Calculated properties

According to B3LYP-D4/C-PCM with no outer waters, the [Sb(H$_3$SiO$_4$)(OH)$_2$] species in an aqueous medium (trigonal pyramidal, singlet, ligand bound by 1 O, protonated at O ×3; ligand, in any protonation state: silicate) has a Sb–O(ligand) distance of 2.020 Å and a Sb–O(hydroxo) bond length of 2.024 Å.